DFT results

We ran r²SCAN on r²SCAN+rVV10 geometries on a surface Ir atom (bonded to 9 Ir, and to N of the adsorbate; 0.1 Å above the adsorbate-free surface's top heavy atom; one of 2 alike) beside the adsorbed product of the step Ti(NMe2)4 → Ti(NMe2)3* + NMe2* on bare Ir(111) slab (areal coverage of 0.98 per square nanometer) (remark: the product may have lower forms) and found that its ground-state Bader charge of Ir is 0.08 e, its Bader charge on Ir in the core-hole state, including the charge of the hole is -0.07 e and its peak-to-peak variation of the initial-state iridium 4f7/2 shift among like atoms is 0.13 eV.